Calculated properties

Within r2SCAN+rVV10, K2Na(BF4)3 (space group P213) (remark: without LO-TO splitting) is found to have a highest Γ-point phonon frequency of 1149 1/cm.